{"formula": "CuHg2AlSe4", "sg": "I-4", "case": "Se vacancy", "xc": "r²SCAN+rVV10 with HSE06 band edges", "remark": "further charges may be stable", "E(2+/0) - E_VBM [eV]": 0.16, "E_CBM - E(2+/0) [eV]": 0.71}
{"formula": "ScEr3K4O8", "sg": "R-3m, #166", "case": "Zr_Sc", "xc": "DD-RSH-CAM", "remark": "further charges may be stable; 4f levels left out", "E(+/0) - E_VBM [eV]": 6.34, "E_CBM - E(+/0) [eV]": 0.97}
{"formula": "TaAg3S4", "sg": "P-43m, #215", "case": "W_Ta", "xc": "r²SCAN+rVV10 with HSE06 band edges", "E(+/0) - E_VBM [eV]": 1.25, "E_CBM - E(+/0) [eV]": 1.53, "E(0/-) - E_VBM [eV]": 2.37, "E_CBM - E(0/-) [eV]": 0.41}
{"formula": "ilmenite-type magnesium metasilicate", "case": "Yb_Mg", "xc": "r²SCAN with HSE06 band edges", "E(2+/+) - E_VBM [eV]": 0.53, "E_CBM - E(2+/+) [eV]": 7.60, "E(+/0) - E_VBM [eV]": 4.67, "E_CBM - E(+/0) [eV]": 3.46}
{"formula": "MgO", "sg": "Fm-3m", "case": "interstitial Co", "xc": "DD-RSH-CAM", "remark": "further charges may be stable", "E(3+/2+) - E_VBM [eV]": 1.38, "E_CBM - E(3+/2+) [eV]": 7.19, "E(2+/+) - E_VBM [eV]": 5.05, "E_CBM - E(2+/+) [eV]": 3.52, "E(+/0) - E_VBM [eV]": 7.36, "E_CBM - E(+/0) [eV]": 1.21}
{"formula": "PbSe2", "sg": "Pa-3", "case": "N on Se's site", "xc": "r²SCAN+rVV10 with HSE06 band edges", "E(0/-) - E_VBM [eV]": 0.01, "E_CBM - E(0/-) [eV]": 0.91, "E(-/2-) - E_VBM [eV]": 0.03, "E_CBM - E(-/2-) [eV]": 0.89, "E(2-/3-) - E_VBM [eV]": 0.06, "E_CBM - E(2-/3-) [eV]": 0.86}
{"formula": "cuprite cuprous oxide", "case": "Zn_Cu-Mg_Cu pair", "xc": "DFT-r2SCAN", "remark": "the host may rearrange around Mg_Cu–Zn_Cu(+1)", "E(2+/+) - E_VBM [eV]": -0.37}
{"formula": "Li2HfO3", "sg": "C2/c", "case": "C on O's site, site 8f at 0.23 0.42 0.51", "xc": "r²SCAN with HSE06 band edges", "remark": "further charges may be stable", "E(4+/2+) - E_VBM [eV]": 2.73, "E_CBM - E(4+/2+) [eV]": 3.29, "E(2+/0) - E_VBM [eV]": 2.76, "E_CBM - E(2+/0) [eV]": 3.26, "E(-/2-) - E_VBM [eV]": 3.75, "E_CBM - E(-/2-) [eV]": 2.26}
{"formula": "Ga4Y2Sr6O15", "sg": "C2, #5", "case": "H_i", "xc": "DFT-HSE06", "E(+/-) - E_VBM [eV]": 3.84, "E_CBM - E(+/-) [eV]": 1.39}
{"formula": "chalcopyrite cadmium germanium arsenide", "case": "Cd_Ge", "xc": "r²SCAN+rVV10 with HSE06 band edges", "remark": "further charges may be stable", "E(-/2-) - E_VBM [eV]": 0.28, "E_CBM - E(-/2-) [eV]": 0.24}
{"formula": "K6Na3GaSb4", "sg": "P63/mmc", "case": "Ga on Na's site", "xc": "r²SCAN+rVV10 with HSE06 band edges", "remark": "further charges may be stable", "E(2+/+) - E_VBM [eV]": 0.55, "E_CBM - E(2+/+) [eV]": 0.83, "E(+/0) - E_VBM [eV]": 0.63, "E_CBM - E(+/0) [eV]": 0.75}
{"formula": "4H-silicon carbide", "case": "S_C-Be_Si pair", "xc": "DFT-HSE06", "E(+/0) - E_VBM [eV]": 0.01, "E_CBM - E(+/0) [eV]": 3.13}
{"formula": "InP (indium phosphide)", "case": "Ta_In", "xc": "DD-RSH-CAM", "E(2+/+) - E_VBM [eV]": 0.58, "E_CBM - E(2+/+) [eV]": 0.87, "E(+/0) - E_VBM [eV]": 0.96, "E_CBM - E(+/0) [eV]": 0.50}
{"formula": "ScCuS2", "sg": "P3m1, #156", "case": "Cu_i", "xc": "DD-RSH-CAM", "E(+/0) - E_VBM [eV]": 2.24, "E_CBM - E(+/0) [eV]": 0.04}
{"formula": "HfTiO4", "sg": "P2/c", "case": "interstitial Ti", "xc": "DFT-HSE06", "E(4+/3+) - E_VBM [eV]": 3.26, "E_CBM - E(4+/3+) [eV]": 1.57, "E(3+/2+) - E_VBM [eV]": 3.61, "E_CBM - E(3+/2+) [eV]": 1.22, "E(2+/+) - E_VBM [eV]": 4.00, "E_CBM - E(2+/+) [eV]": 0.83}
{"formula": "monoclinic zirconia", "case": "Si_Zr-Ga_Zr pair", "xc": "DFT-HSE06", "remark": "the host may rearrange around Ga_Zr–Si_Zr(+1); the host may rearrange around Ga_Zr–Si_Zr(+2)", "E(2+/+) - E_VBM [eV]": 0.30, "E_CBM - E(2+/+) [eV]": 4.91}
{"formula": "monoclinic HfO2", "sg": "P21/c", "case": "Sr on Hf's site next to Sr on Hf's site", "xc": "DFT-r2SCAN", "remark": "the host may rearrange around Sr_Hf–Sr_Hf(0); the host may rearrange around Sr_Hf–Sr_Hf(-2)", "E(0/2-) - E_VBM [eV]": 0.43}
{"formula": "Cu2SrO4", "sg": "I4_1/a, #88", "case": "V_O", "xc": "DFT-HSE06", "remark": "further charges may be stable", "E(+/0) - E_VBM [eV]": 1.10, "E_CBM - E(+/0) [eV]": 1.21}
{"formula": "Pd3Rb2Se4", "sg": "Fddd, #70", "case": "Rb_i", "xc": "DFT-HSE06", "remark": "further charges may be stable", "E(+/0) - E_VBM [eV]": 1.52, "E_CBM - E(+/0) [eV]": 0.11}
{"formula": "Ca5SrO6", "sg": "C2/m, #12", "case": "N_O, 4i site at (0.26, 0, 0.74)", "xc": "DFT-HSE06", "E(+/0) - E_VBM [eV]": 1.04, "E_CBM - E(+/0) [eV]": 4.15, "E(0/-) - E_VBM [eV]": 2.56, "E_CBM - E(0/-) [eV]": 2.63}
{"formula": "double perovskite ErNaCs2Cl6", "case": "Er_i", "xc": "r²SCAN+rVV10 with HSE06 band edges", "remark": "4f levels left out", "E(0/-) - E_VBM [eV]": 6.18, "E_CBM - E(0/-) [eV]": 0.54}
{"formula": "Ag2WO4", "sg": "Pnnm", "case": "Ag vacancy, site 4e at 0 0 0.28", "xc": "r²SCAN with HSE06 band edges", "remark": "further charges may be stable", "E(0/-) - E_VBM [eV]": 0.48, "E_CBM - E(0/-) [eV]": 2.42}
{"formula": "diamond (carbon)", "case": "H_i", "xc": "r²SCAN with HSE06 band edges", "E(+/0) - E_VBM [eV]": 1.54, "E_CBM - E(+/0) [eV]": 3.76, "E(0/-) - E_VBM [eV]": 3.94, "E_CBM - E(0/-) [eV]": 1.36}
{"formula": "2H-MoSe2", "sg": "P63/mmc", "case": "Mo vacancy", "xc": "r²SCAN+rVV10 with HSE06 band edges", "E(2-/3-) - E_VBM [eV]": 1.22, "E_CBM - E(2-/3-) [eV]": 0.17}